Task: estimate the r²SCAN+rVV10 result for monoclinic Zn2As2O7 [C2/c, no. 15].
Answer: magnetization M 0.0 μB per atom

Task: estimate the r2SCAN meta-GGA result for tetragonal Sr2MnHfO6 [I4/m, no. 87].
Answer: magnetization M 0.0 μB per atom